| crystal | space group | case | functional | remark | vacuum work function [eV] |
|---|---|---|---|---|---|
| monoclinic Ba<sub>2</sub>O<sub>6</sub>ReSr | C2/m | (010) surface plane, slab thickness = 11.9 Å | HSE03 | - | 2.54 |
| orthorhombic MnAlGe (manganese aluminum germanide) | Pnma | (100) surface plane, slab thickness = 6.2 Å | vdW-DF-C09 | doubtful: a missing or small moment may come from starting with too little spin, or none | 4.06 |
| tetragonal C<sub>3</sub>NbTaV | I4mm | (110) surface plane, slab thickness = 8.7 Å | r²SCAN | - | 3.71 |
| tetragonal HfMn<sub>2</sub>Nb | P4/mmm | (110) surface plane, slab thickness = 8.7 Å | MVS | doubtful | 4.43 |
| orthorhombic NiScSn | Pnma | (100) surface plane, slab thickness = 6.6 Å | HSE12 | - | 4.08 |
| Pt3PdNi4 | P4mm | (110) surface, 9.5 Å film | optB88-vdW | - | 5.18 |
| Po | Pm-3m | (311) surface, 11.9 Å film | SOGGA | - | 4.53 |
| rhombohedral Mo<sub>3</sub>Ti<sub>2</sub> | R-3m | (11-20) surface plane, slab thickness = 6.6 Å | LDA | - | 5.01 |
| Zr3NbC2N2 | R-3m | (11-20) surface, 6.4 Å film | r²SCAN | - | 3.21 |
| monoclinic GeNiV | P2<sub>1</sub>/m | (001) surface plane, slab thickness = 13.4 Å | LDA | - | 4.69 |
| orthorhombic Co<sub>5</sub>GaMn<sub>6</sub> | Cmmm | (010) surface plane, slab thickness = 18.1 Å | HSE06 | - | 4.05 |
| trigonal Ag<sub>3</sub>InMg<sub>2</sub> | P-3m1 | (10-10) surface plane, slab thickness = 12.2 Å | vdW-DF-cx | - | 3.47 |